compound & symmetry & functional & remark & K/G & longitudinal speed of sound [km s⁻¹] & shear-wave speed c$_{s}$ [km s⁻¹] & Debye sound velocity v$_{D}$ [km s⁻¹] & Debye temperature θ$_{D}$ [K] & κ$_{ph}$,min [W/m·K] \\
\hline
BaLa$_{4}$In$_{5}$ & P4/mmm & r²SCAN & metallic, and in good metals electrons carry most of the heat & 2.28 & 3.29 & 1.73 & 1.94 & 181 & 0.37 \\
MgMnSe$_{2}$ & Pna2$_{1}$ & r2SCAN+rVV10 & - & 3.50 & 4.33 & 1.97 & 2.22 & 225 & 0.53 \\
Sc$_{3}$Pd$_{4}$ & R-3 & r²SCAN & metallic, and in good metals electrons carry most of the heat & 4.34 & 4.56 & 1.91 & 2.16 & 249 & 0.69 \\
LaRhPdSi$_{2}$ & I-4m2 & r²SCAN & metallic, and in good metals electrons carry most of the heat & 2.91 & 4.96 & 2.41 & 2.71 & 309 & 0.80 \\
CoGeTe$_{3}$ & R-3 & r2SCAN+rVV10 & - & 1.82 & 3.12 & 1.76 & 1.95 & 197 & 0.42 \\
FeInO$_{3}$ & R-3 & r2SCAN+U & - & 2.51 & 6.86 & 3.50 & 3.92 & 518 & 1.5 \\
Ba$_{5}$Mg$_{4}$Ga & P4/mmm & r²SCAN & metallic, and in good metals electrons carry most of the heat & 1.47 & 3.13 & 1.87 & 2.07 & 180 & 0.33 \\
FeCo3Ga4 & P4/mmm & r²SCAN & metallic, and in good metals electrons carry most of the heat & 1.90 & 5.54 & 3.08 & 3.43 & 447 & 1.2 \\
SrRu$_{2}$Sn$_{2}$B & P4/mmm & r²SCAN & metallic, and in good metals electrons carry most of the heat & 1.51 & 5.17 & 3.07 & 3.40 & 378 & 0.88 \\
Ag2Zr3OF12 & R-3m & r²SCAN & - & 2.21 & 4.97 & 2.64 & 2.95 & 377 & 1.0 \\
CoIr$_{4}$Ga$_{3}$ & I4/mmm & r²SCAN & metallic, and in good metals electrons carry most of the heat & 2.37 & 4.96 & 2.58 & 2.88 & 360 & 0.99 \\
Nd$_{2}$Co$_{12}$P$_{7}$ & P-6 & r²SCAN & metallic, and in good metals electrons carry most of the heat & 1.81 & 6.51 & 3.67 & 4.08 & 527 & 1.4 \\
Sr2PdAl6 & P-3m1 & r²SCAN & metallic, and in good metals electrons carry most of the heat & 2.44 & 4.95 & 2.55 & 2.85 & 307 & 0.73 \\
Fe$_{2}$Pt$_{3}$Au & P4/mmm & r²SCAN & metallic, and in good metals electrons carry most of the heat & 3.73 & 4.07 & 1.81 & 2.04 & 248 & 0.71 \\
W$_{6}$AlGe & Pm-3 & r²SCAN & metallic, and in good metals electrons carry most of the heat & 1.85 & 5.40 & 3.03 & 3.37 & 404 & 1.0 \\
Ag$_{2}$Zn$_{3}$F$_{8}$ & C2/m & r²SCAN & - & 8.01 & 3.81 & 1.25 & 1.42 & 176 & 0.61 \\
tetrabromostannane & P2$_{1}$/c & r2SCAN+rVV10 & - & 1.55 & 1.94 & 1.14 & 1.27 & 115 & 0.22 \\
PuBr3-type dysprosium trichloride & - & r2SCAN+rVV10 & - & 1.72 & 3.46 & 1.98 & 2.20 & 229 & 0.50 \\
C$_{14}$H$_{18}$BrNOS & P2$_{1}$ & r2SCAN+rVV10 & - & 2.26 & 3.39 & 1.79 & 2.00 & 277 & 0.84 \\
MgFe$_{6}$Ge$_{6}$ & P6/mmm & r²SCAN & metallic, and in good metals electrons carry most of the heat & 1.71 & 5.55 & 3.18 & 3.54 & 438 & 1.2 \\
SnGe$_{3}$ & P-4m2 & r²SCAN & metallic, and in good metals electrons carry most of the heat & 1.42 & 4.67 & 2.81 & 3.11 & 313 & 0.66 \\
La$_{6}$PdZn$_{5}$ & Cmmm & r²SCAN & metallic, and in good metals electrons carry most of the heat & 2.30 & 3.54 & 1.86 & 2.08 & 208 & 0.46 \\
SrNi2Cu & R-3m & r²SCAN & metallic, and in good metals electrons carry most of the heat & 2.26 & 4.47 & 2.36 & 2.64 & 296 & 0.73 \\
TiVW & Imma & r²SCAN & metallic, and in good metals electrons carry most of the heat & 3.81 & 5.14 & 2.27 & 2.56 & 303 & 0.85 \\